## In$_3$CoSc$_3$Ge$_2$ (P$\bar{6}$2m)
DFT-LDA results
mean density of states in a window of roughly ±0.2 eV centred on E$_F$: 0.386 states/eV per atom

## HfZrN2 (Pmmn), (001) surface, 16.3 Å film
r2SCAN meta-GGA results
mean density of states in a window of roughly ±0.2 eV centred on E$_F$: 0.304 states/eV per atom

## Cu$_3$SbTe$_4$ (I$\bar{4}$2m)
r2SCAN meta-GGA results
mean density of states in a window of roughly ±0.2 eV centred on E$_F$: 0.297 states/eV per atom

## IrThSi$_3$ (I4mm), (100)-oriented surface, 8.5 Å film
HSE06 hybrid DFT results
mean density of states in a window of roughly ±0.2 eV centred on E$_F$: 0.239 states/eV per atom

## Ti5In2Sb (I4/mmm), (100) surface, 10.4 Å film
WC results
mean density of states in a window of roughly ±0.2 eV centred on E$_F$: 1.041 states/eV per atom

## Pt$_2$Rh$_2$Ti$_3$ (C2/m), (001)-oriented surface, 18.8 Å film
DFT (PBEsol) results
mean density of states in a window of roughly ±0.2 eV centred on E$_F$: 0.828 states/eV per atom

## Au$_5$Pd$_4$Sc (P$\bar{1}$), (001)-oriented surface, 18.2 Å film
DFT (PBEsol) results
mean density of states in a window of roughly ±0.2 eV centred on E$_F$: 0.346 states/eV per atom

## AlSr$_6$Sb$_2$ (P$\bar{6}$2m), (10$\bar{1}$0)-oriented surface, 7.5 Å film
BLYP results
mean density of states in a window of roughly ±0.2 eV centred on E$_F$: 0.437 states/eV per atom

## SnIrCa (P$\bar{6}$2m), (10$\bar{1}$0)-oriented surface, 6.2 Å film
DFT (PBEsol) results
mean density of states in a window of roughly ±0.2 eV centred on E$_F$: 0.296 states/eV per atom

## Al$_2$Rh (P$\bar{6}$2m), (10$\bar{1}$0)-oriented surface, 6.1 Å film
DFT (PBEsol) results
mean density of states in a window of roughly ±0.2 eV centred on E$_F$: 0.467 states/eV per atom

## CaPtAs (P-6m2)
DFT (PBEsol) results
mean density of states in a window of roughly ±0.2 eV centred on E$_F$: 0.515 states/eV per atom

## Zn$_2$Cu$_4$Y (I4/mmm), (100)-oriented surface, 6.4 Å film
HSE06 hybrid DFT results
mean density of states in a window of roughly ±0.2 eV centred on E$_F$: 0.322 states/eV per atom

## AgPt$_8$ (P$\bar{3}$1m), (0001)-oriented surface, 20.4 Å film
r2SCAN+SOC results
mean density of states in a window of roughly ±0.2 eV centred on E$_F$: 1.356 states/eV per atom

## Fe$_6$MgGe$_4$, (0001) thin film, about 13 Å thick (on the ordered crystal's own axes), with Pb for the outermost Ge
r2SCAN meta-GGA results
mean density of states in a window of roughly ±0.2 eV centred on E$_F$: 0.469 states/eV per atom
spin polarization near the Fermi level: 7.89 %
max. atomic spin moment m$_s$: 2.606 Bohr magnetons

## V$_2$NAs (P6$_3$/mmc), (11$\bar{2}$0)-oriented surface, 6.1 Å film
DFT (PBEsol) results
mean density of states in a window of roughly ±0.2 eV centred on E$_F$: 1.027 states/eV per atom

## Pd$_3$Ta (P2$_1$/m), (001)-oriented surface, 9.0 Å film
HISS results
mean density of states in a window of roughly ±0.2 eV centred on E$_F$: 0.538 states/eV per atom

## Ni$_3$Ta (R$\bar{3}$m), (0001)-oriented surface, 19.2 Å film
rVV10 results
mean density of states in a window of roughly ±0.2 eV centred on E$_F$: 0.429 states/eV per atom

## SiTe (P$\bar{3}$m1), freestanding sheet, 2 layers
r2SCAN+rVV10 results
mean density of states in a window of roughly ±0.2 eV centred on E$_F$: 0.117 states/eV per atom

## Pd$_3$ScCa$_2$, (101) thin film, about 10 Å thick (on the ordered crystal's own axes), with Sr for the outermost Ca
DFT (PBEsol) results
mean density of states in a window of roughly ±0.2 eV centred on E$_F$: 0.630 states/eV per atom

## MgTi4N5 (Immm), (001) surface, 7.5 Å film
DFT (PBEsol) results
mean density of states in a window of roughly ±0.2 eV centred on E$_F$: 0.576 states/eV per atom

## Ir$_4$BaSi$_4$ (I4/m), (001)-oriented surface, 4.1 Å film
DFT-LDA results
remark: doubtful
mean density of states in a window of roughly ±0.2 eV centred on E$_F$: 0.612 states/eV per atom

## TaZr$_2$Ge$_6$ (C222), (001)-oriented surface, 13.9 Å film
HSE06 hybrid DFT results
mean density of states in a window of roughly ±0.2 eV centred on E$_F$: 0.385 states/eV per atom

## SnNiHf$_4$ (P4/mcc), (101)-oriented surface, 8.4 Å film
r2SCAN meta-GGA results
mean density of states in a window of roughly ±0.2 eV centred on E$_F$: 1.045 states/eV per atom

## Zn$_3$Sr (R$\bar{3}$m), (11$\bar{2}$0)-oriented surface, 6.5 Å film
r2SCAN+SOC results
mean density of states in a window of roughly ±0.2 eV centred on E$_F$: 0.571 states/eV per atom

## Cu$_2$BaSi (P6$_3$/mmc), (10$\bar{1}$0)-oriented surface, 10.7 Å film
HSE12s results
mean density of states in a window of roughly ±0.2 eV centred on E$_F$: 0.267 states/eV per atom

## Rh$_3$Ru (P4/mmm), (110)-oriented surface, 5.7 Å film
DFT (PBEsol) results
mean density of states in a window of roughly ±0.2 eV centred on E$_F$: 1.445 states/eV per atom

## Ni$_3$Pt$_2$ (I4/mmm)
r2SCAN meta-GGA results
mean density of states in a window of roughly ±0.2 eV centred on E$_F$: 1.141 states/eV per atom
spin polarization near the Fermi level: -69.16 %
max. atomic spin moment m$_s$: 0.869 Bohr magnetons

## Ni$_2$Co, (001) thin film, about 12 Å thick ({111} on the underlying cubic axes), with Fe for the outermost Ni
HSE06 hybrid DFT results
mean density of states in a window of roughly ±0.2 eV centred on E$_F$: 0.282 states/eV per atom
spin polarization near the Fermi level: -27.37 %
max. atomic spin moment m$_s$: 3.321 Bohr magnetons

## Ti4IrCu (P4/mmm), (110) surface, 8.5 Å film
r2SCAN+SOC results
mean density of states in a window of roughly ±0.2 eV centred on E$_F$: 0.910 states/eV per atom

## Nb$_3$B$_2$ (P4/mbm), (101)-oriented surface, 8.7 Å film
r2SCAN meta-GGA results
mean density of states in a window of roughly ±0.2 eV centred on E$_F$: 0.537 states/eV per atom

## TaAsTe (Immm), (001) surface, 19.3 Å film
BLYP results
mean density of states in a window of roughly ±0.2 eV centred on E$_F$: 0.607 states/eV per atom

## Rh4Cu (I4/m)
WC results
mean density of states in a window of roughly ±0.2 eV centred on E$_F$: 1.181 states/eV per atom